First-principles data

An As-on-Se substitution in orthorhombic PdFr2Se2 (space group Immm) (1 out of 14) was studied in DFT-PBEsol, where its net magnetic moment of the simulation cell (spin only) equals 0.966 μ_B and its largest local spin magnetic moment μ_spin equals 0.260 μ_B. A Fe-on-Si substitution (site 1 of 3) in orthorhombic BaSi2 (space group Pnma) (1 out of 32) was studied in DFT-PBEsol, where its energy of substitution equals 2.87 eV. Within DFT-PBEsol, a Ti-on-Ta substitution in M-TaGdO4 (1 out of 4) is found to have a calculated largest E_g near the Fermi energy of 3.259 eV and a calculated ε(lowest unoccupied) − ε(highest occupied) of 0.000 eV. monoclinic ScSbSe3 (space group P21/m) was studied in r2SCAN+rVV10, where its enthalpy of formation equals -1.11 eV per atom.